{"compound": "180° domain wall on (100) in polar orthorhombic (Pca21) Hf₀.₇₅Zr₀.₂₅O₂", "system": "with the tetragonal pattern reversed and the polar layers in register, cations ordered with one Zr in each 12-atom cell", "method": "r²SCAN+rVV10", "remark": "not checked against measurements", "domain-wall energy [mJ/m²]": 250.6, "activation energy for concerted one-step motion of the full wall with oxygen crossing the cation plane [mJ/m²]": 50.6, "field that removes the barrier for the whole wall to move at 0 K (with oxygen crossing the cation plane) [MV/cm]": 2.9, "polarization change across the domain wall, with oxygen crossing the cation plane [μC/cm2]": 135.1, "dilation across the domain wall [pm]": -5}
{"compound": "180° domain wall on (010) in polar orthorhombic (Pca21) ZrO₂", "system": "with the tetragonal pattern reversed and the polar layers shifted by half a cell, at -3% biaxial strain across the polar axis", "method": "HSE06 on r²SCAN+rVV10 geometries", "remark": "not checked against measurements; the cell's two walls differ", "domain-wall energy [mJ/m²]": 216.7, "domain-wall migration barrier for a one-step shift of the whole wall, with O staying in its cation tetrahedron [mJ/m²]": 171.0}
{"compound": "the 180° domain wall on (31-40) in wurtzite GaN", "system": "an IDB* with a kink every 3½ cells, whose step moves those kinks, at +5% biaxial strain across the polar axis", "method": "LDA on r²SCAN+rVV10 geometries", "remark": "not checked against measurements", "domain-wall energy [mJ/m²]": 280.3, "energy barrier for domain-wall motion by one step, per unit area [mJ/m²]": 109.0}
{"compound": "the 180° domain wall on (21-30) in wurtzite SiC", "system": "an IDB* with a kink every 2½ cells, whose step moves those kinks", "method": "r²SCAN", "remark": "not checked against measurements", "domain-wall energy [mJ/m²]": 522.4, "energy barrier for domain-wall motion by one step, per unit area [mJ/m²]": 383.4, "ΔP between the adjacent domains [μC/cm2]": 381.9}
{"compound": "180° DW on (112̄0) in wurtzite-type AlN", "system": "armchair inversion domain boundary", "method": "LDA on r²SCAN+rVV10 geometries", "remark": "not checked against measurements", "domain-wall energy [mJ/m²]": 309.5, "energy barrier for domain-wall motion by one step, per unit area [mJ/m²]": 293.6}
{"compound": "180° DW on (213̄0) in wurtzite-type Ga₀.₇₅₀Sc₀.₂₅₀N", "system": "kinked IDB*, kink spacing 2½ cells, migrating by kink motion, single random configuration of 216 sites", "method": "r²SCAN+rVV10", "remark": "not checked against measurements", "domain-wall energy [mJ/m²]": 287}
{"compound": "180° domain wall on (100) in polar orthorhombic (Pca21) HfO₂", "system": "biaxially strained by +1% across the polar direction, tetragonal pattern kept, polar layers in register", "method": "GGA-PBEsol", "remark": "not checked against measurements", "domain-wall energy [mJ/m²]": 216.9, "domain-wall migration barrier for a one-step shift of the whole wall, with O staying in its cation tetrahedron [mJ/m²]": 126.6, "polarisation jump ΔP across the wall, oxygen not leaving its cation tetrahedron [μC/cm2]": 102.0}
{"compound": "180° domain wall on (010) in polar orthorhombic (Pca21) Hf₀.₅Zr₀.₅O₂", "system": "with the tetragonal pattern reversed and the polar layers shifted by half a cell, cations ordered in planes that alternate along c, at +1% biaxial strain across the polar axis", "method": "r²SCAN", "remark": "not checked against measurements", "domain-wall energy [mJ/m²]": 280.3, "domain-wall migration barrier for a one-step shift of the whole wall, with O staying in its cation tetrahedron [mJ/m²]": 545.1, "polarisation jump ΔP across the wall, oxygen not leaving its cation tetrahedron [μC/cm2]": 95.7}
{"compound": "180° DW on (314̄0) in wurtzite-type BeO", "system": "IDB* structure, kink-kink separation 3.5 cells, kink-mediated wall motion using the existing kinks, ε_biax = +2% (⊥ polar axis)", "method": "LDA on r²SCAN+rVV10 geometries", "remark": "not checked against measurements", "domain-wall energy [mJ/m²]": 249.8, "energy barrier for domain-wall motion by one step, per unit area [mJ/m²]": 130.5}
{"compound": "(100)-oriented 180° domain wall in tetragonal BaTiO₃", "system": "equibiaxial strain of -2.5% transverse to the polar axis", "method": "r²SCAN+rVV10", "remark": "not checked against measurements", "domain-wall energy [mJ/m²]": 26.4, "energy barrier for domain-wall motion by one step, per unit area [mJ/m²]": 129.7, "electric field at which the barrier to whole-wall motion vanishes at 0 K [MV/cm]": 7.3, "ΔP between the adjacent domains [μC/cm2]": 99.3, "dilation across the domain wall [pm]": 1, "largest Bloch-like polar displacement in the wall [Å]": 0.000}
{"compound": "the 180° domain wall on (10-10) in wurtzite Al0.833Mg0.083Hf0.083N", "system": "the zigzag inversion boundary IDB*, one random arrangement of 216 sites", "method": "r²SCAN on r²SCAN+rVV10 geometries", "remark": "not checked against measurements", "domain-wall energy [mJ/m²]": 205}
{"compound": "(100)-oriented 180° domain wall in tetragonal Pb₀.₅₀₀Sr₀.₅₀₀TiO₃", "system": "180-site random alloy, single realization", "method": "r²SCAN+rVV10", "remark": "not checked against measurements", "domain-wall energy [mJ/m²]": 43}
{"compound": "180° DW on (101̄0) in wurtzite-type CdS", "system": "IDB* zigzag inversion domain boundary, +3% biaxial strain perpendicular to the c axis", "method": "LDA on r²SCAN+rVV10 geometries", "remark": "not checked against measurements", "domain-wall energy [mJ/m²]": 95.5, "energy barrier for domain-wall motion by one step, per unit area [mJ/m²]": 141.7}
{"compound": "the head-to-tail 90° domain wall on (101) in polar orthorhombic (Pca21) Zr0.75Hf0.25O2", "system": "a twin that exchanges a and c, by the operation (c,-b,a), cations ordered with one Hf in each 12-atom cell", "method": "GGA-PBEsol", "remark": "not checked against measurements", "domain-wall energy [mJ/m²]": 553.7, "domain-wall migration barrier for a one-step shift of the whole wall, with O staying in its cation tetrahedron [mJ/m²]": 56.2, "polarisation jump ΔP across the wall, oxygen not leaving its cation tetrahedron [μC/cm2]": 75.6}
{"compound": "180° DW on (101̄0) in wurtzite-type BN", "system": "IDB* zigzag inversion domain boundary, +4% biaxial strain perpendicular to the c axis", "method": "GGA-PBEsol", "remark": "not checked against measurements", "domain-wall energy [mJ/m²]": 680.6, "ΔP between the adjacent domains [μC/cm2]": 401.8}
{"compound": "180° DW on (112̄0) in wurtzite-type GaP", "system": "inversion domain boundary of armchair type, +3% equibiaxial strain ⊥ c", "method": "GGA-PBEsol", "remark": "not checked against measurements; sensitive to the k-mesh", "domain-wall energy [mJ/m²]": 218.1}
{"compound": "(100)-oriented 180° domain wall in tetragonal PbTi₀.₅₀₀Zr₀.₅₀₀O₃", "system": "180-site random alloy, single realization", "method": "PBEsol on r²SCAN+rVV10 geometries", "remark": "not checked against measurements; the walls aren't all flat", "domain-wall energy [mJ/m²]": 118, "mean areal energy barrier for flat-wall motion over one step [mJ/m²]": 30}
{"compound": "180° DW on (101̄0) in wurtzite-type InN", "system": "IDB* zigzag inversion domain boundary, +4% biaxial strain perpendicular to the c axis", "method": "r²SCAN", "remark": "not checked against measurements; one structure has almost no gap", "domain-wall energy [mJ/m²]": 160.8, "energy barrier for domain-wall motion by one step, per unit area [mJ/m²]": 216.5}
{"compound": "180° DW on (112̄0) in wurtzite-type Al₀.₉₁₇Sc₀.₀₄₂B₀.₀₄₂N", "system": "{11-20} inversion domain boundary, 240 sites, one random draw of the alloy disorder", "method": "HSE06 on r²SCAN+rVV10 geometries", "remark": "not checked against measurements", "domain-wall energy [mJ/m²]": 272, "mean areal energy barrier for flat-wall motion over one step [mJ/m²]": 272}
{"compound": "180° DW on (213̄0) in wurtzite-type Al₀.₆₆₇Ga₀.₃₃₃N", "system": "kinked IDB*, kink spacing 2½ cells, migrating by kink motion, single random configuration of 216 sites", "method": "r²SCAN+rVV10", "remark": "not checked against measurements", "domain-wall energy [mJ/m²]": 340}
{"compound": "180° DW on (213̄0) in wurtzite-type Ga₀.₆₃₀Sc₀.₃₇₀N", "system": "kinked IDB*, kink spacing 2½ cells, migrating by kink motion, single random configuration of 216 sites", "method": "r²SCAN+rVV10", "remark": "not checked against measurements", "domain-wall energy [mJ/m²]": 232}
{"compound": "180° DW on (101̄0) in wurtzite-type Al₀.₆₆₇Zn₀.₁₆₇Ti₀.₁₆₇N", "system": "IDB* zigzag inversion boundary, a single random decoration of 216 lattice sites", "method": "HSE06 on r²SCAN+rVV10 geometries", "remark": "not checked against measurements", "domain-wall energy [mJ/m²]": 192, "mean areal energy barrier for flat-wall motion over one step [mJ/m²]": 383}
{"compound": "(112̄0) 180° domain wall in R3c LiTaO₃", "system": "Y-wall, -1% biaxial strain in the plane normal to the polar axis", "method": "r²SCAN+rVV10", "remark": "not checked against measurements", "domain-wall energy [mJ/m²]": 90.4, "energy barrier for domain-wall motion by one step, per unit area [mJ/m²]": 33.5, "electric field at which the barrier to whole-wall motion vanishes at 0 K [MV/cm]": 4.3, "ΔP between the adjacent domains [μC/cm2]": 126.5, "dilation across the domain wall [pm]": 1, "largest Bloch-like polar displacement in the wall [Å]": 0.03}
{"compound": "180° DW on (213̄0) in wurtzite-type Ga₀.₆₈₅Sc₀.₃₁₅N", "system": "kinked IDB*, kink spacing 2½ cells, migrating by kink motion, single random configuration of 216 sites", "method": "PBEsol on r²SCAN+rVV10 geometries", "remark": "not checked against measurements", "domain-wall energy [mJ/m²]": 230}